CH8N4O4Te (space group P-1), +1% biaxial strain in the (100) plane | SevenNet-0+D3(BJ) (machine-learned potential) | atomic volume: 9.6 A^3/atom
W₄Mo₃ (space group #139), +2% uniaxial strain along [110], other dimensions held | r2SCAN+rVV10 | calculated band gap: 0.00 eV
MnCo5Al4 (space group P4/mmm), at 5 GPa | GGA-PBEsol | reflectivity at 589 nm: 54.47 % | real part of the complex refractive index at 589 nm: 3.145 | absorption index k at 589 nm: 3.232 | real part of the complex refractive index at 193 nm: 2.078 | absorption index k at 193 nm: 2.017
Nb₂Sn₃Te₁₀ (space group #164) | BEEF-vdW | D(E) averaged from about 0.4 eV below to about 0.4 eV above E_F: 0.656 states/eV per atom